First-principles data

SiO2 (amorphous, surface OH: 4.1 nm⁻²), band of the antisymmetric Si-O stretch of O bonded to two Si (one mode per cell) at the reacting site before the step O-H* + O-SiCl3* → (O)2SiCl2* + HCl (earlier: SiCl4 binds at O-H and loses Cl as HCl), 1.5 nm² supercell by r2SCAN+rVV10 (remark: such values missed their lab check in r2SCAN+rVV10; one small patch, and a learned potential made the glass) => vibrational frequency in the harmonic approximation 1111 cm^-1, harmonic frequency with H replaced by D 1102 cm^-1
monoclinic HfO2 (P21/c), In on Hf's site next to N on O's site, charge +1, at a 3-fold site of O, C1 symmetry, local vibrational mode: the only one, mainly a stretch of O-N by PBEsol at r2SCAN's lattice (remark: its lab check passed, but had no case like this) => vibrational frequency in the harmonic approximation 979 cm^-1
amorphous Al2O3 with 7.2 OH per nm², band of the umbrella of CH3 bonded to Si (3 modes per cell) at the reacting site after the step O-H* + SiMe3(NMe2) → O-SiMe3* + HNMe2, 1.1 nm² cell by r2SCAN+rVV10 (remark: such values missed their lab check in r2SCAN+rVV10; one small patch, and a learned potential made the glass; the product may have lower forms) => harmonic freq. (intensity-weighted avg.) 1251 cm^-1, harmonic frequency with H replaced by D 995 cm^-1
H-passivated Si(001)-2×1, band of the scissor of BH2 bonded to Ge and Si (one mode per cell) at the reacting site after the step BH3(g) + H* → BH2* + H2(g) (at a surface Ge atom next to Si), 2.4 nm² supercell by PBEsol (remark: the product may have lower forms) => vibrational frequency in the harmonic approximation 1022 cm^-1
β-Si3N4(0001) functionalized with NH2 at 6.0/nm² and NH at 6.0/nm², band of the symmetric N-H stretch of weakly hydrogen-bonded NH2 bonded to Si (one mode per cell) at the reacting site after the step N-H* + SiMe3Cl → N-SiMe2Cl* + CH4, 1.5 nm² supercell by HSE06-D3(BJ) (remark: such values missed their lab check in r2SCAN+rVV10; the product may have lower forms) => vibrational frequency in the harmonic approximation 3534 cm^-1
4H-SiC (P63mc), V_C–B_Si center, 4H polytype, charge -1, C1 symmetry, local vibrational mode: the 2nd highest of 2, mostly of atoms other than the defect's B, in a phonon gap by r2SCAN (remark: its lab check passed, but had no case like this) => vibrational frequency in the harmonic approximation 700 cm^-1, harmonic LVM frequency for ¹⁰B instead of ¹¹B at the defect B site 702 cm^-1
hydroxylated bixbyite In2O3(111) slab carrying 3.4 bridge-bonded OH per nm², band of the bend of OH bonded to three In (the higher in wavenumber of 2 such; 3 modes per cell), 1.8 nm² supercell by rev-vdW-DF2 (remark: such values missed their lab check in r2SCAN+rVV10) => harmonic freq. (intensity-weighted avg.) 638 cm^-1
sinoite (Si2N2O), V_O–N_O center, charge -1, Cs symmetry, local vibrational mode: the 2nd highest of 2, in a phonon gap by r2SCAN (remark: its lab check passed, but had no case like this; the structure may be metastable in r2SCAN; may lie within the host's longitudinal optical band) => vibrational frequency in the harmonic approximation 795 cm^-1, harmonic vibrational frequency with the defect's ¹⁴N replaced by ¹⁵N 791 cm^-1
wurtzite AlN (P63mc), vacancy of Al next to interstitial H, charge 0, Cs symmetry, local vibrational mode: the highest of 3, mainly a stretch of N-H by PBEsol at r2SCAN's lattice (remark: the ground state's spin is unsure) => vibrational frequency in the harmonic approximation 3222 cm^-1
one-third dissociated H2S monolayer on zinc-blende ZnS(110) (one molecule per surface Zn, fragments SH and H), band of the rock of SH2 bonded to Zn (mixed with the bend of SH bonded to Zn; the lower in wavenumber of 2 such; 3 modes per cell), 1.2 nm² supercell by r2SCAN+rVV10 => harmonic freq. (intensity-weighted avg.) 596 cm^-1, harmonic frequency with H replaced by D 428 cm^-1
otherwise hydrogen-terminated Ge(110) surface, band of the bend of GeH bonded to three Ge (2 modes per cell) at the reacting site before the step SiH2Cl2(g) → SiHCl2* + H* (at two bonded surface atoms (bare Ge and bare Ge)), 1.4 nm² supercell by rev-vdW-DF2 => harmonic freq. (intensity-weighted avg.) 546 cm^-1
gaseous SrCl2⁻, doublet, anion of: strontium dichloride by ωB97X-D3(BJ) => vibrational wavenumber in the harmonic approximation (mode 1 out of 3, lowest first) 66 cm^-1, vibrational wavenumber in the harmonic approximation (mode 2 out of 3, lowest first) 248 cm^-1, vibrational wavenumber in the harmonic approximation (mode 3 out of 3, lowest first) 270 cm^-1